First-principles data

## amorphous oxide of In and Zn in the atomic ratio 1:3, O atom (bonded to 4 Zn at 1.93 to 2.01 Å), defect-free, quenched sample 5
DFT-r2SCAN results
remark: such values missed their lab check; a learned potential made the glass
quadrupole coupling C_Q of ¹⁷O: -1.15 MHz
field-gradient asymmetry η: 0.85

## amorphous In-Ga-Zn oxide (In:Ga:Zn = 10:1:1), O atom (bonded to 4 In; 2.83 Å from the defect) at interstitial H (charge +1; as a hydroxyl; nearest metals In at 2.7 Å, In at 2.7 Å, In at 2.9 Å, Zn at 3.1 Å and In at 3.1 Å)
DFT-r2SCAN results
remark: such values missed their lab check; a learned potential made the glass
quadrupole coupling C_Q of ¹⁷O: -1.63 MHz
field-gradient asymmetry η: 0.28

## amorphous oxide with a metal composition of In:Ga:Zn = 5:1:3, O atom (bonded to 2 In and 1 Zn at 1.91 to 2.02 Å), defect-free, quenched sample 5
HSE06 on r2SCAN geometries results
remark: such values missed their lab check; a learned potential made the glass
quadrupole coupling C_Q of ¹⁷O: 6.00 MHz

## amorphous Ga-Zn oxide (Ga:Zn = 1:5), O atom (bonded to 4 Zn at 1.86 to 2.06 Å), defect-free, quenched sample 4
HSE06 on r2SCAN geometries results
remark: such values missed their lab check; a learned potential made the glass
quadrupole coupling C_Q of ¹⁷O: 2.20 MHz

## amorphous Ga-Zn oxide (Ga:Zn = 5:1), O atom (bonded to 2 Ga and 1 Zn; 2.56 Å from the defect) at interstitial H (charge -1; as H on metal; nearest metals Ga at 1.5 Å, Ga at 2.5 Å, Ga at 2.8 Å, Ga at 2.9 Å and Ga at 2.9 Å)
HSE06 on r2SCAN geometries results
remark: such values missed their lab check; a learned potential made the glass; usually not the lowest form at this charge; includes a lasting rearrangement of the glass; the sign means little, as η is near 1
quadrupole coupling C_Q of ¹⁷O: -5.09 MHz

## amorphous oxide of In and Zn in the atomic ratio 2:1, O atom (bonded to 2 In and 1 Zn at 1.95 to 2.09 Å), defect-free, quenched sample 5
HSE06 on r2SCAN geometries results
remark: such values missed their lab check; a learned potential made the glass
quadrupole coupling C_Q of ¹⁷O: 5.32 MHz

## amorphous In-Ga-Zn oxide (In:Ga:Zn = 3:2:1), O atom (bonded to 2 In and 2 Ga at 1.88 to 2.34 Å), defect-free, quenched sample 7
HSE06 on r2SCAN geometries results
remark: such values missed their lab check; a learned potential made the glass
quadrupole coupling C_Q of ¹⁷O: 3.19 MHz

## amorphous oxide with a metal composition of In:Ga:Zn = 1:3:2, O atom (bonded to 1 In and 2 Ga; 2.72 Å from the defect) at an O vacancy holding two H (charge 0; as two H on metals; the missing O was bonded to 2 Ga and 2 Zn; nearest metals Zn at 1.9 Å, Ga at 2.0 Å, Ga at 2.1 Å, Zn at 2.4 Å and Zn at 3.4 Å)
LAK on r2SCAN geometries results
remark: such values missed their lab check; a learned potential made the glass
quadrupole coupling C_Q of ¹⁷O: 5.10 MHz